Simulation summary

Crystal, Space group, Case, Theory, Remark, Result
hexagonal Mg2Ga intermetallic, P6_3/mmc, "(0001) surface, 14.4 Å film", MS2, -, work function Φ 3.7 eV
Pb4SnSSe4, C2/m, "(010) surface, 8.5 Å film", revTPSS, -, computed smallest valence-to-conduction band gap at the same k-point 1.091 eV
rhombohedral TaIr8Al27 intermetallic, R3m, far pair, r2SCAN, -, lattice constant a 12.85 angstrom; length of lattice vector c 23.57 angstrom; minimum distance between the two tantalum atoms 7.421 angstrom
HfGeO4, I41/a, "Br substituting for O, 1 in 16", PBEsol, -, substitution energy E_sub 6.7 eV
monoclinic CoNi2CuPt intermetallic, C2, -, EAM (force field), -, volume per atom 12 Å³ per atom
orthorhombic niobium telluride NbTe5, Cmcm, -, rVV10, -, formation energy -0.2 eV/atom
monoclinic hafnium zirconium titanium nitride HfZr4TiN6, Pm, "neutral vacancy on the zirconium sublattice (V_Zr) (site 4 of 4), 24-atom cell", PBEsol, -, DOS near EF (about ±0.4 eV) 0.301 states/eV per atom
monoclinic barium strontium aluminum arsenide Ba2SrAl2As4(010), C2/m, 4.2 Å film, r2SCAN+D3(BJ), doubtful: it includes the strain energy of another functional's geometry, surface energy per unit area 0.6 J m-2
orthorhombic indium gallium antimonide InGa4Sb5(100), Imm2, 8.8 Å film, HSE06, -, computed Eg 1.1 eV
orthorhombic rubidium lithium bromide RbLiBr2, Immm, -, HSE06, -, formation energy -1.8 eV/atom
ZrFe, Pm-3m, "neutral H interstitial, 32-atom cell", r2SCAN, -, DOS near EF (about ±0.4 eV) 0.839 states/eV per atom; spin polarisation near the Fermi level -28.18 %; maximum spin magnetic moment on a single atom 1.642 Bohr magnetons
tetragonal AuAg2In intermetallic, I-4m2, "(100) surface, 4.2 Å film", HSE06, -, work function Φ 4.2 eV
monoclinic WMoSSe3, P2_1/m, "2D sheet, 1 layer", HISS, -, computed Eg 2.2 eV
LiGaMn2O6, R3, "neutral Li vacancy, 40-atom cell", PBEsol, -, total spin moment ms of the cell 23 Bohr magnetons; maximum spin magnetic moment on a single atom 2.525 Bohr magnetons
lead tin telluride PbSnTe2, -, "film with its surfaces parallel to the (11-20) planes, about 9 Å thick ({110} on the underlying cubic axes), with S for the outermost Te", HISS, -, VBM depth below vacuum 4.8 eV
orthorhombic scandium zirconium nitride Sc4ZrN5(010), Immm, 6.7 Å film, HSE12s, -, DOS near EF (about ±0.2 eV) 0.151 states/eV per atom